{"compound": "polar orthorhombic (Pca21) ZrO2", "system": "(001) film at -2% biaxial strain, single domain, axis 1 the long one and 3 along the polarization as counted from fluorite", "method": "DFT (PBEsol)", "remark": "not checked against measurements", "elastic tensor component C11 [GPa]": 435, "elastic tensor component C22 [GPa]": 382, "elastic tensor component C33 [GPa]": 395, "elastic tensor component C23 [GPa]": 146, "elastic tensor component C13 [GPa]": 139, "elastic tensor component C12 [GPa]": 196}
{"compound": "polar orthorhombic Hf₀.₅Zr₀.₅O₂ whose cation sites are 6.25% Al and 6.25% Gd, with 3.12% of the O sites vacant to compensate", "system": "stress-free, one Hf₁₄Zr₁₄Al₂Gd₂O₆₂ SQS, monodomain, 1 = long axis, 3 = polarization direction with fluorite as the nonpolar reference", "method": "DFT (PBEsol)", "remark": "not checked against measurements", "elastic tensor component C11 [GPa]": 315, "elastic tensor component C22 [GPa]": 365, "elastic tensor component C33 [GPa]": 345, "elastic tensor component C23 [GPa]": 126, "elastic tensor component C13 [GPa]": 114, "elastic tensor component C12 [GPa]": 140}
{"compound": "hexagonal wurtzite AlN with a cation-site Hf fraction of 8.33% and an anion-site C fraction of 8.33%", "system": "zero pressure, one Al₄₄Hf₄C₄N₄₄ SQS, single-domain state", "method": "r2SCAN+rVV10", "remark": "not checked against measurements", "elastic tensor component C11 [GPa]": 378, "elastic tensor component C12 [GPa]": 153, "elastic tensor component C13 [GPa]": 110, "elastic tensor component C33 [GPa]": 340, "elastic tensor component C44 [GPa]": 123}
{"compound": "polar orthorhombic (Pca21) Hf0.5Zr0.5O2 with Al on 6.25% of the cation sites and compensating vacancies on 1.56% of the O sites", "system": "(001) film at +2% biaxial strain, one quasi-random Hf15Zr15Al2O63 cell, single domain, axis 1 the long one and 3 along the polarization as counted from fluorite", "method": "DFT (PBEsol)", "remark": "not checked against measurements", "elastic tensor component C11 [GPa]": 214, "elastic tensor component C22 [GPa]": 339, "elastic tensor component C33 [GPa]": 346, "elastic tensor component C23 [GPa]": 113, "elastic tensor component C13 [GPa]": 72, "elastic tensor component C12 [GPa]": 64}
{"compound": "polar orthorhombic (Pca21) Hf₀.₅Zr₀.₅O₂ with Ti on 6.25% of the cation sites", "system": "(111) film with ε_xx = ε_yy = -3% in the film plane, one quasirandom Hf₁₅Zr₁₅Ti₂O₆₄ supercell, monodomain, index 1 for the long axis, index 3 for the polarization direction relative to fluorite", "method": "DFT-LDA", "remark": "not checked against measurements", "elastic tensor component C11 [GPa]": 473, "elastic tensor component C22 [GPa]": 421, "elastic tensor component C33 [GPa]": 369, "elastic tensor component C23 [GPa]": 143, "elastic tensor component C13 [GPa]": 157, "elastic tensor component C12 [GPa]": 211}
{"compound": "vacancy-compensated Gd-doped Pca2₁ Hf₀.₅Zr₀.₅O₂, Gd on 12.5% of cation sites and vacancies on 3.12% of O sites", "system": "stress-free, one Hf₁₄Zr₁₄Gd₄O₆₂ SQS, monodomain, 1 = long axis, 3 = polarization direction with fluorite as the nonpolar reference", "method": "HSE06 hybrid DFT", "remark": "not checked against measurements", "elastic tensor component C11 [GPa]": 307, "elastic tensor component C22 [GPa]": 379, "elastic tensor component C33 [GPa]": 382, "elastic tensor component C23 [GPa]": 130, "elastic tensor component C13 [GPa]": 100, "elastic tensor component C12 [GPa]": 131}
{"compound": "w-Al₀.₆₇Sc₀.₃₃N:Gd with Gd at 8.33% of cation sites", "system": "zero pressure, one Al₂₈Sc₁₆Gd₄N₄₈ SQS, single-domain state", "method": "HSE06 hybrid DFT", "remark": "not checked against measurements", "elastic tensor component C11 [GPa]": 276, "elastic tensor component C12 [GPa]": 144, "elastic tensor component C13 [GPa]": 129, "elastic tensor component C33 [GPa]": 200, "elastic tensor component C44 [GPa]": 95}
{"compound": "vacancy-compensated Fe-doped Pca2₁ ZrO₂, Fe on 12.5% of cation sites and vacancies on 3.12% of O sites", "system": "stress-free, one Zr₂₈Fe₄O₆₂ SQS, monodomain, 1 = long axis, 3 = polarization direction with fluorite as the nonpolar reference", "method": "r2SCAN meta-GGA", "remark": "not checked against measurements; the polar phase is strongly distorted", "elastic tensor component C11 [GPa]": 287, "elastic tensor component C22 [GPa]": 345, "elastic tensor component C33 [GPa]": 350, "elastic tensor component C23 [GPa]": 119, "elastic tensor component C13 [GPa]": 83, "elastic tensor component C12 [GPa]": 112}